First-principles data

a calculation of effective masses (r2SCAN on HSE06's structure, without spin-orbit coupling) gives Mg2SnGeN4 in Pc a distance from the electrons' edge to the other spin's of 0.00 eV, an electrons' distance to the next band at their edge of 2.40 eV, a holes' least distance to the next band, among the states near their edge of 0.03 eV, a hole mass in the lightest direction of 0.49 mₑ, a hole mass in the heaviest direction of 3.26 mₑ and a distance from the holes' edge to the other spin's of 0.00 eV.
DFT-r2SCAN predicts that Y2FeAl8 in P4/mmm has a bulk modulus of 87 GPa.